Crystal  Symmetry  Functional  Remark  Result
La12V6Sn  R-3  r2SCAN  -  maximum magnetic moment on an individual atom 2.43 μB; μ0M 0.00 T; absolute spin polarisation at the Fermi level 0.00 %; energy change from FM to the most stable non-FM ordering -194 meV per magnetic atom
NbZrBaSe5  P-1  r2SCAN  the magnetic order is undecided  maximum magnetic moment on an individual atom 0.22 μB; μ0M 0.01 T; absolute spin polarisation at the Fermi level 30 %; energy change from FM to the most stable non-FM ordering 0.0 meV per magnetic atom
NbMn3Ni5  R3  r2SCAN  -  maximum magnetic moment on an individual atom 3.51 μB; μ0M 0.00 T; absolute spin polarisation at the Fermi level 0.00 %; energy change from FM to the most stable non-FM ordering -123 meV per magnetic atom
Co7K7O16  P-4  r2SCAN+U  -  maximum magnetic moment on an individual atom 2.83 μB; μ0M 0.19 T; energy change from FM to the most stable non-FM ordering -302 meV per magnetic atom
VTeF2  I41/amd  r2SCAN+U  -  maximum magnetic moment on an individual atom 1.62 μB; μ0M 0.27 T; absolute spin polarisation at the Fermi level 99 %; energy change from FM to the most stable non-FM ordering 10.1 meV per magnetic atom
CaCu3MnTc3O12  R-3  r2SCAN+U  -  maximum magnetic moment on an individual atom 2.85 μB; μ0M 0.17 T; absolute spin polarisation at the Fermi level 100 %; energy change from FM to the most stable non-FM ordering -15 meV per magnetic atom
VO2  I-4  r2SCAN+U  -  maximum magnetic moment on an individual atom 1.23 μB; μ0M 0.17 T; energy change from FM to the most stable non-FM ordering 9.9 meV per magnetic atom
Al2CoCr4B4  Immm  r2SCAN  the magnetic order is undecided  maximum magnetic moment on an individual atom 0.63 μB; μ0M 0.00 T; absolute spin polarisation at the Fermi level 0.00 %; energy change from FM to the most stable non-FM ordering -2.8 meV per magnetic atom